First-principles data

gallium zinc oxide (amorphous, 1 Ga per 1 Zn), O atom (bonded to 1 Ga and 2 Zn; 3.93 Å from the defect) at an O vacancy (charge +2; the missing O was bonded to 4 Zn; nearest metals Zn at 2.3 Å, Zn at 2.5 Å, Zn at 2.7 Å, Zn at 2.7 Å and Ga at 3.3 Å); r2SCAN meta-GGA (remark: such values missed their lab check; a learned potential made the glass); ¹⁷O quadrupolar coupling constant C_Q: 5.08 MHz; quadrupolar asymmetry: 0.43